| crystal | space group | case | theory | result |
|---|---|---|---|---|
| tetragonal lanthanum rhodium gallium germanide LaRhGa<sub>4</sub>Ge<sub>2</sub> | No. 123 | - | PET-OMat-S (machine-learned potential) | Hill-averaged shear modulus G<sub>H</sub> 31.65 GPa; Young's modulus (Voigt–Reuss–Hill average) 83.63 GPa; elastic stiffness coefficient c<sub>11</sub> 113.1 GPa; elastic stiffness coefficient c<sub>12</sub> 57.55 GPa; elastic stiffness coefficient c<sub>13</sub> 63.91 GPa; elastic stiffness coefficient c<sub>33</sub> 104.4 GPa |
| monoclinic Y-Zn-Sn compound Y<sub>2</sub>ZnSn(001) | No. 11 | 7.9-Å-thick slab | r2SCAN+rVV10 | surface energy σ 1.5 J m-2 |